Calculated properties

According to HSE06, C₄H₁₀CoKN₂O₇ [P2/c] has a calculated band gap of 5.22 eV. According to HSE06, K3Y2AcO6 [C2/m] has a calculated band gap of 4.98 eV. At the r2SCAN level, Y₆SbAs₂P₃ [C2/m] shows a calculated band gap of 0.00 eV. At the r2SCAN level, AuK₃Ge₄ [Pmmn] shows a calculated band gap of 0.97 eV. At the r2SCAN level, Ca3Au4In2 [C2/m] shows a calculated band gap of 0.00 eV. According to HSE06, MoNbSnO₆ [P4₂nm] has a calculated band gap of 1.67 eV. At the HSE06 level, V₄SiTe₄ [Pbam] shows a calculated band gap of 0.21 eV. According to HSE06, IrAlBaO₆ [P312] has a calculated band gap of 1.27 eV. According to HSE06, sulfuric acid (H₂SO₄) [C2/c] has a calculated band gap of 8.37 eV. At the HSE06 level, Hf₃NiS₆ [R3̄] shows a calculated band gap of 0.00 eV. At the HSE06 level, UBiCsO₆ [Imma] shows a calculated band gap of 2.29 eV. According to r2SCAN, ZnAu₄Ag [C2/m] has a calculated band gap of 0.00 eV. According to r2SCAN, Zn₆CuNi₅ [Cmmm] has a calculated band gap of 0.00 eV. According to HSE06, AuVO4 [Cc] has a calculated band gap of 3.01 eV. According to r2SCAN+rVV10, InCeBa₂Se₅ [Cmc2₁] has a calculated band gap of 0.12 eV. At the r2SCAN level, NiY₈ [P6̄2m] shows a calculated band gap of 0.00 eV. According to HSE06, In₂Ba₃Si₄ [C2/m] has a calculated band gap of 0.00 eV. According to HSE06, FrFe(SeO4)2 [R-3] has a calculated band gap of 4.01 eV. At the r2SCAN level, CuNiSc [Cmcm] shows a calculated band gap of 0.00 eV. At the r2SCAN level, Cr₂WV₃ [P4/mmm] shows a calculated band gap of 0.00 eV. At the r2SCAN+U level, ZnCoP2O7 [P-1] shows a calculated band gap of 3.67 eV. At the HSE06 level, boron oxide (B₂O₃) [P2₁2₁2₁] shows a calculated band gap of 10.10 eV. Measurements on B2O3 (amorphous) find an optical gap of 7.2 eV (UV absorption edge). According to HSE06, ScCuEuSe₂S [Cmcm] has a calculated band gap of 1.17 eV. At the HSE06 level, Y2NiF8 [C2/m] shows a calculated band gap of 6.34 eV. According to HSE06, V₂TaAg₂Se₆ [C2/m] has a calculated band gap of 0.78 eV. At the HSE06 level, Bi₂Rb₂CsBr₉ [P3̄m1] shows a calculated band gap of 3.10 eV. At the HSE06 level, terbium phosphide (TbP) [Fm3̄m] (remark: 4f levels left out) shows a calculated band gap of 0.00 eV. At the HSE06 level, PuPmRb₂O₆ [Fm3̄m] (remark: 4f levels left out) shows a calculated band gap of 3.21 eV. According to r2SCAN, Cu₇P [Fm3̄m] has a calculated band gap of 0.00 eV. According to r2SCAN, SnCdSr [P6₃mc] has a calculated band gap of 0.00 eV. According to HSE06, Tb(OH)2Cl [P21/m] (remark: 4f levels left out) has a calculated band gap of 6.22 eV. At the HSE06 level, In₂TlF₇ [Cmmm] shows a calculated band gap of 5.12 eV.